Task: estimate the HSE06 hybrid DFT result for HfZr2SiO8 (I-42m).
Answer: calculated band gap 5.77 eV

Q: What does r2SCAN meta-GGA give for Cu5Au (C2/m) (keeping the Cu5In lattice)?
A: The calculated band gap is 0.00 eV.

Task: estimate the MS2 result for Zr4TiNbN6 (P3m1).
Answer: calculated band gap 0.00 eV

Task: estimate the HSE03+SOC result for MgSc2Cu (P4/mmm).
Answer: calculated band gap 0.00 eV

Task: estimate the HSE06 hybrid DFT result for Cs2PbZn2Se4 (C2/m) (on the lattice of Cs2PbZn2S4).
Answer: calculated band gap 1.94 eV

Q: What does HSE06 hybrid DFT give for BeGa2SiN4 (I-42m) (on the lattice of BeAl2SiN4)?
A: The calculated band gap is 4.73 eV.

Task: estimate the HSE06 hybrid DFT result for ZnTe (P6_422).
Answer: calculated band gap 1.33 eV
Experiment gives ZnTe (F-43m) a band gap of 2.26 eV (298 K).

Q: What does HSE06 hybrid DFT give for Au4Pd3 (I4/mmm)?
A: The calculated band gap is 0.00 eV.

Task: estimate the BEEF-vdW result for Sr2BN2Br (R-3m).
Answer: calculated band gap 2.50 eV

Q: What does HSE12s give for LiMoOsAl (F-43m)?
A: The calculated band gap is 0.00 eV.

Q: What does PBEsol+D3 give for BeZnTe2 (I-42d)?
A: The calculated band gap is 2.06 eV.

Q: What does HSE06 hybrid DFT give for Sn4S5O (Cm)?
A: The calculated band gap is 1.76 eV.